Computed values

Task: estimate the r²SCAN result for Sr2Bi2ZnTi3O12 in Cmm2.
Answer: volume 13.4 Å³/atom